Calculated properties

NbAuZn2 [P4/mmm, no. 123]; DFT-r2SCAN; C11: 228 GPa; C12: 99.7 GPa; C13: 126 GPa; C33: 170 GPa; C44: 83.5 GPa; C66: 29.7 GPa
CaHf3Zr2N6 [C2/m, no. 12]; DFT-r2SCAN; C44: 201 GPa; C55: 155 GPa; C66: 155 GPa; C15: 29.9 GPa; C25: -13.1 GPa; C35: 0.9 GPa
YCuZnGa2 [I-4m2, no. 119]; DFT-r2SCAN; C11: 171 GPa; C12: 40.0 GPa; C13: 72.3 GPa; C33: 150 GPa; C44: 49.3 GPa; C66: 45.3 GPa
ScTeSe4 [C2/m, no. 12]; r2SCAN+rVV10; C46: 0.3 GPa